compound	system	method	remark	result
amorphous oxide of In and Ga in the atomic ratio 1:2	O atom (bonded to 2 In and 1 Ga; 3.30 Å from the defect) at interstitial H (charge +1; as a hydroxyl; nearest metals Ga at 2.4 Å, In at 2.6 Å, In at 2.7 Å, In at 3.0 Å and Ga at 3.1 Å)	r2SCAN	such values missed their lab check; a learned potential made the glass	¹⁷O C_Q 5.48 MHz; quadrupolar asymmetry parameter η_Q 0.22
amorphous oxide of In and Ga in the atomic ratio 3:1	O atom (bonded to 4 In; 2.82 Å from the defect) at an O vacancy (charge 0; the missing O was bonded to 2 In and 1 Ga; nearest metals In at 1.6 Å, Ga at 1.6 Å, In at 2.3 Å, In at 3.2 Å and Ga at 3.5 Å)	HSE06 on r2SCAN geometries	such values missed their lab check; a learned potential made the glass	¹⁷O C_Q -1.35 MHz
amorphous mixed oxide of indium, gallium and zinc in the atomic proportions 1:2:1	O atom (bonded to 2 Ga and 1 Zn; 2.65 Å from the defect) at an O vacancy (charge +2; the missing O was bonded to 1 In and 2 Ga; nearest metals Ga at 2.0 Å, In at 2.4 Å, Ga at 3.0 Å, Ga at 3.1 Å and Ga at 3.2 Å)	HSE06 on r2SCAN geometries	such values missed their lab check; a learned potential made the glass	¹⁷O C_Q 5.03 MHz
amorphous oxide of In and Ga in the atomic ratio 1:5	O atom (bonded to 3 Ga at 1.88 to 1.91 Å) (the higher in coupling of 2 such), quenched structure 5, no defects	LAK on r2SCAN geometries	such values missed their lab check; a learned potential made the glass	¹⁷O C_Q 6.21 MHz
amorphous mixed oxide of indium, gallium and zinc in the atomic proportions 2:3:1	O atom (bonded to 1 In and 3 Ga; 3.68 Å from the defect) at interstitial H (charge +1; as a hydroxyl; nearest metals Ga at 2.4 Å, Ga at 2.5 Å, Ga at 2.9 Å, Ga at 2.9 Å and In at 3.4 Å)	r2SCAN	such values missed their lab check; a learned potential made the glass	¹⁷O C_Q 2.95 MHz; quadrupolar asymmetry parameter η_Q 0.49
amorphous oxide of Ga and Zn in the atomic ratio 5:1	O atom (bonded to 3 Ga at 1.86 to 2.09 Å), quenched structure 8, no defects	LAK on r2SCAN geometries	such values missed their lab check; a learned potential made the glass	¹⁷O C_Q 4.47 MHz
amorphous mixed oxide of indium, gallium and zinc in the atomic proportions 1:4:1	O atom (neighbours Ga at 1.80 Å (which has 4 O), Ga at 1.81 Å (4 O), Ga at 2.00 Å (4 O); 2.34 Å from the defect) at interstitial H (charge -1; as H on metal; nearest metals Ga at 1.6 Å, Zn at 1.8 Å, Ga at 2.8 Å, Ga at 2.9 Å and Ga at 3.0 Å)	LAK on r2SCAN geometries	such values missed their lab check; a learned potential made the glass; usually not the lowest form at this charge	¹⁷O C_Q 5.48 MHz; quadrupolar asymmetry parameter η_Q 0.70
amorphous oxide of In and Ga in the atomic ratio 2:1	O atom (bonded to 3 In; 2.82 Å from the defect) at an O vacancy holding one H (charge -1; as H on metal; the missing O was bonded to 2 In and 1 Ga; nearest metals In at 1.9 Å, In at 2.0 Å, Ga at 2.8 Å, In at 3.4 Å and In at 3.4 Å)	LAK on r2SCAN geometries	such values missed their lab check; a learned potential made the glass; it may ionize in a larger cell; metals trap two of the electrons, and in HSE06 such forms are almost never as stable as charge +1; includes a lasting rearrangement of the glass	¹⁷O C_Q 2.61 MHz
amorphous In-Zn oxide (In:Zn = 1:3)	O atom (bonded to 4 Zn; 3.54 Å from the defect) at an O vacancy with one H 2.5 Å away (charge -1; as H on metal; the missing O was bonded to 1 In and 3 Zn; the metals nearest to the vacant site are Zn at 1.5 Å, Zn at 1.7 Å, In at 2.1 Å, Zn at 2.1 Å and Zn at 3.1 Å)	LAK on r2SCAN geometries	such values missed their lab check; a learned potential made the glass; it may ionize in a larger cell; metals trap two of the electrons, and in HSE06 such forms are almost never as stable as charge +1	¹⁷O C_Q 1.74 MHz
amorphous oxide of Ga and Zn in the atomic ratio 1:1	O atom (bonded to 1 Ga and 2 Zn at 1.79 to 1.97 Å), quenched structure 6, no defects	r2SCAN with semicore states	such values missed their lab check; a learned potential made the glass	¹⁷O C_Q 5.83 MHz
amorphous InGaZnO4 (a-InGaZnO4)	O atom (bonded to 1 Ga and 2 Zn; 2.70 Å from the defect) at interstitial H (charge +1; as a hydroxyl; nearest metals Ga at 2.6 Å, In at 2.7 Å, In at 2.7 Å, Ga at 3.0 Å and Zn at 3.4 Å)	HSE06 on r2SCAN geometries	such values missed their lab check; a learned potential made the glass; includes a lasting rearrangement of the glass	¹⁷O C_Q 6.39 MHz
amorphous In-Zn oxide (In:Zn = 2:1)	O atom (bonded to 3 In and 1 Zn; 2.78 Å from the defect) at an O vacancy (charge +2; the missing O was bonded to 3 In and 1 Zn; nearest metals In at 2.3 Å, Zn at 2.4 Å, In at 2.7 Å, In at 2.8 Å and In at 3.0 Å)	r2SCAN	such values missed their lab check; a learned potential made the glass; includes a lasting rearrangement of the glass	¹⁷O C_Q 0.70 MHz; quadrupolar asymmetry parameter η_Q 0.84
amorphous oxide of Ga and Zn in the atomic ratio 1:5	O atom (bonded to 4 Zn; 2.97 Å from the defect) at an O vacancy holding one H (charge +1; as H on metal; the missing O was bonded to 1 Ga and 3 Zn; nearest metals Zn at 1.9 Å, Ga at 2.0 Å, Zn at 2.0 Å, Zn at 2.4 Å and Zn at 3.1 Å)	LAK on r2SCAN geometries	such values missed their lab check; a learned potential made the glass; the sign means little, as η is near 1	¹⁷O C_Q 1.42 MHz
amorphous oxide of In and Zn in the atomic ratio 1:1	O atom (bonded to 3 In and 1 Zn; 3.98 Å from the defect) at interstitial H (charge +1; as a hydroxyl; nearest metals Zn at 2.5 Å, Zn at 2.5 Å, In at 2.7 Å, In at 3.0 Å and In at 3.0 Å)	HSE06 on r2SCAN geometries	such values missed their lab check; a learned potential made the glass; the sign means little, as η is near 1	¹⁷O C_Q -1.22 MHz
amorphous oxide of In and Zn in the atomic ratio 1:5	O atom (bonded to 4 Zn at 1.94 to 2.14 Å), quenched structure 4, no defects	LAK on r2SCAN geometries	such values missed their lab check; a learned potential made the glass	¹⁷O C_Q 1.19 MHz
amorphous oxide of In and Zn in the atomic ratio 1:2	O atom (bonded to 1 In and 3 Zn; 3.00 Å from the defect) at an O vacancy holding two H (charge +2; as one H on metal and a hydroxyl; the missing O was bonded to 1 In and 3 Zn; nearest metals Zn at 1.9 Å, Zn at 2.0 Å, In at 2.2 Å, Zn at 2.2 Å and Zn at 2.8 Å)	r2SCAN	such values missed their lab check; a learned potential made the glass	¹⁷O C_Q -3.79 MHz; quadrupolar asymmetry parameter η_Q 0.40
amorphous mixed oxide of indium, gallium and zinc in the atomic proportions 3:2:1	O atom (bonded to 1 In, 1 Ga and 1 Zn at 1.83 to 2.04 Å), quenched structure 5, no defects	r2SCAN with semicore states	such values missed their lab check; a learned potential made the glass	¹⁷O C_Q 5.46 MHz
amorphous Ga-Zn oxide (Ga:Zn = 2:1)	O atom (bonded to 2 Ga and 1 Zn; 3.32 Å from the defect) at interstitial H (charge -1; as H on metal; nearest metals Ga at 1.6 Å, Zn at 1.8 Å, Ga at 3.0 Å, Ga at 3.1 Å and Ga at 3.2 Å)	HSE06 on r2SCAN geometries	such values missed their lab check; a learned potential made the glass; usually not the lowest form at this charge; includes a lasting rearrangement of the glass	¹⁷O C_Q 4.69 MHz
amorphous Ga2O3 (a-Ga2O3)	O atom (bonded to 3 Ga; 3.42 Å from the defect) at an O vacancy (charge +2; the missing O was bonded to 3 Ga; nearest metals Ga at 2.3 Å, Ga at 2.3 Å, Ga at 2.5 Å, Ga at 3.1 Å and Ga at 3.1 Å)	HSE06 on r2SCAN geometries	such values missed their lab check; a learned potential made the glass	¹⁷O C_Q 6.14 MHz
amorphous In2O3 (a-In2O3)	O atom (bonded to 3 In; 3.41 Å from the defect) at an O vacancy (charge +2; the missing O was bonded to 4 In; nearest metals In at 2.2 Å, In at 2.6 Å, In at 2.7 Å, In at 2.8 Å and In at 3.6 Å)	r2SCAN	such values missed their lab check; a learned potential made the glass; includes a lasting rearrangement of the glass	¹⁷O C_Q 5.75 MHz; quadrupolar asymmetry parameter η_Q 0.15
amorphous mixed oxide of indium, gallium and zinc in the atomic proportions 4:1:1	O atom (bonded to 1 In, 1 Ga and 1 Zn; to 3 In and 1 Ga without the defect; 2.33 Å from the defect) at an O vacancy with one H 4.1 Å away (charge -1; as H on metal; the missing O was bonded to 3 In and 1 Ga; the metals nearest to the vacant site are In at 1.6 Å, In at 1.7 Å, In at 2.5 Å, In at 3.3 Å and In at 3.4 Å)	HSE06 on r2SCAN geometries	such values missed their lab check; a learned potential made the glass; it may ionize in a larger cell; metals trap two of the electrons, and in HSE06 such forms are almost never as stable as charge +1	¹⁷O C_Q 2.94 MHz
amorphous mixed oxide of indium, gallium and zinc in the atomic proportions 3:1:1	O atom (bonded to 3 In; 2.67 Å from the defect) at an O vacancy holding one H (charge -1; as H on metal; the missing O was bonded to 4 In; nearest metals In at 2.1 Å, In at 2.1 Å, In at 2.5 Å, In at 2.6 Å and In at 2.8 Å)	LAK on r2SCAN geometries	such values missed their lab check; a learned potential made the glass; it may ionize in a larger cell; metals trap two of the electrons, and in HSE06 such forms are almost never as stable as charge +1	¹⁷O C_Q 4.21 MHz
amorphous oxide of In and Ga in the atomic ratio 1:1	O atom (bonded to 2 In and 1 Ga at 1.83 to 2.15 Å), quenched structure 8, no defects	LAK on r2SCAN geometries	such values missed their lab check; a learned potential made the glass	¹⁷O C_Q 3.89 MHz
amorphous In-Ga-Zn oxide (In:Ga:Zn = 1:3:6)	O atom (bonded to 1 Ga and 3 Zn at 1.86 to 2.11 Å), defect-free, quenched sample 8	LAK on r2SCAN geometries	such values missed their lab check; a learned potential made the glass	¹⁷O C_Q -2.11 MHz
amorphous mixed oxide of indium, gallium and zinc in the atomic proportions 5:1:6	O atom (bonded to 3 In and 1 Zn; 2.44 Å from the defect) at an O vacancy (charge 0; the missing O was bonded to 3 In and 1 Zn; nearest metals Zn at 1.6 Å, In at 2.1 Å, In at 2.3 Å, In at 2.8 Å and In at 2.9 Å)	HSE06 on r2SCAN geometries	such values missed their lab check; a learned potential made the glass	¹⁷O C_Q 2.88 MHz
amorphous In-Zn oxide (In:Zn = 5:1)	O atom (bonded to 3 In and 1 Zn; 2.81 Å from the defect) (the lower in coupling of 2 such) at an O vacancy with one H 4.1 Å away (charge +1; as H on metal; the missing O was bonded to 4 In; the metals nearest to the vacant site are In at 2.2 Å, In at 2.3 Å, In at 2.5 Å, In at 2.7 Å and Zn at 2.9 Å)	LAK on r2SCAN geometries	such values missed their lab check; a learned potential made the glass; the sign means little, as η is near 1	¹⁷O C_Q -2.20 MHz
amorphous mixed oxide of indium, gallium and zinc in the atomic proportions 2:1:3	O atom (bonded to 3 In; to 3 In and 1 Zn without the defect; 1.99 Å from the defect) at interstitial H (charge +1; as a hydroxyl; nearest metals Ga at 2.4 Å, In at 2.5 Å, Zn at 2.6 Å, Zn at 2.7 Å and In at 3.2 Å)	r2SCAN	such values missed their lab check; a learned potential made the glass; includes a lasting rearrangement of the glass	¹⁷O C_Q 3.25 MHz; quadrupolar asymmetry parameter η_Q 0.35